Simulation summary

| Compound | Symmetry | Theory | Formation energy [eV atom⁻¹] |
|---|---|---|---|
| tetragonal AlBSb2 | P-4m2 | PBE+D3(BJ) | 0.32 |